[MACE-MPA-0 (machine-learned potential)] CaAg4Sb2 (R-3m) (remark: without LO-TO splitting): highest zone-center phonon frequency = 144 cm⁻¹
[GFN1-xTB (tight binding)] Pb4SeTe3 (R-3m, rhombohedral), +1.2% (0001) biaxial strain: volume = 29.2 Å³ per atom
[HSE06@PBE] KLaO2 (R-3m), +3.6% biaxial strain in the (10-10) plane: calculated band gap = 5.29 eV
[rSCAN] CaGe2SiS5 (Cm, monoclinic) (remark: doubtful: it includes the strain energy of another functional's geometry): formation energy = -0.69 eV per atom
[DFT-r2SCAN] W4N3 (I4/mmm, tetragonal), external pressure of 4 GPa: lattice constant a = 4.232 Å, lattice constant c = 8.627 Å, density = 16.71 g/cm³, mean distance to the nearest neighbour = 2.125 Å
[MS2] KLi2CuO2 (I4mm): mean electron effective mass = 0.97 electron masses
[DFT-PBE] InGaCuO4 (R3m), -0.75% uniaxial strain along [11-20]: lattice constant a = 3.432 Å, lattice constant c = 24.95 Å, density = 6.146 g/cm³, mean distance to the nearest neighbour = 1.998 Å, shortest distance from Cu to its first shell of neighbours = 1.993 Å, longest distance from Cu to its first shell of neighbours = 2.174 Å
[DFT (LDA)] Li2SO3 (Cc): volume = 10.0 Å³ per atom